DFT results

Crystal, Symmetry, System, Theory, Remark, Result, measured
reduced-density amorphous InGaZnO4 (ρ = 4.75 g cm⁻³), -, "O atom (bonded to 1 In, 1 Ga and 2 Zn at 1.90 to 2.22 Å), melt-quench model no. 3, without defects", HSE06 on r²SCAN geometries, such values missed their lab check; a learned potential made the glass, quadrupole coupling C_Q of ¹⁷O 2.06 MHz, -
gas-phase ion-pair formation e⁻ + SiMe2(OiPr) → SiMe2⁻ + OiPr⁺ (rearranged) + e⁻, -, -, ωB97M-V//ωB97X-D3(BJ), not checked against measurements, thermochemical threshold energy at 0 K 8.92 eV, -
cubic indium(III) phosphide, F-43m, "silicon substituting for phosphorus, energetically preferred configuration in each charge state", DD-r²SCAN, -, transition level above valence band (0/-1) 0.22 eV; pressure coefficient of the transition level's height above the valence band (0/-1) -3 meV/GPa; pressure coefficient of the transition level's depth below the conduction band (0/-1) 90 meV/GPa, "InP (F-43m): defect level above the valence band 0.03 eV (for Si, acceptor)"
elementary step Pt(CH2)(CH3)* → Pt(CH3)* + CH2* on Si-terminated PtSi(011) (b < a < c setting), -, -, optB88-vdW//rev-vdW-DF2, this method puts whole depositions too far uphill, reaction energy (each species adsorbed separately) 0.06 eV, -
AlN(0001) with 0.75 ML NH2 + 0.25 ML NH3 on the surface Al atoms, -, "reaction N-H* + Ru(acac)2(CO)2 → N-Ru(acac)(CO)2* + Hacac (Ru(acac)2(CO)2 = bis(acetylacetonato)dicarbonylruthenium), cell footprint 1.00 nm², gas pressure set to 10 Pa", transition-state theory on r²SCAN+rVV10, this method missed its lab check on sticking probabilities; a higher saddle may lie on the way; crowded by its periodic images; no saddle was found; the polar slab has an unscreened field, "log10 of the net rate per site in s⁻¹, ignoring competing reactions (150 °C) -9.1; log10 of the net rate per site in s⁻¹, ignoring competing reactions (250 °C) -7.3; log10 of the net rate per site in s⁻¹, ignoring competing reactions (350 °C) -6.4; log10 of the net rate per site in s⁻¹, ignoring competing reactions (450 °C) -5.7", -
"tetragonal (P42/nmc) ZrO2 with La on 12.5% of the cation sites and compensating vacancies on 3.12% of the O sites, with the dopants clustered on neighbouring sites", -, fully relaxed Zr28La4O62 supercell, LDA, "not checked against measurements; the tetragonal cell is distorted, and is tetragonal only on average", shortest edge of the pseudocubic cell 5.099 Å; middle edge of the pseudocubic cell 5.110 Å; longest edge of the pseudocubic cell 5.150 Å, -
the gas-phase dissociation AlOCl → AlO + Cl, -, -, B2GP-PLYP-D3(BJ)//ωB97X-D3(BJ), not checked against measurements, bond dissociation energy at 0 K 4.50 eV, -
elementary step CCHO* + * → HCO* + C* on Ir(111), -, -, harmonic transition-state theory on r²SCAN+rVV10//rev-vdW-DF2, the same calculation in rev-vdW-DF2 missed its lab check on barriers, "log10 of the forward rate constant in s⁻¹ (200 °C) 6.3; log10 of the forward rate constant in s⁻¹ (300 °C) 7.2; log10 of the forward rate constant in s⁻¹ (400 °C) 7.9; log10 of the backward rate constant in s⁻¹ (300 °C, per site at unit coverages) 5.3", -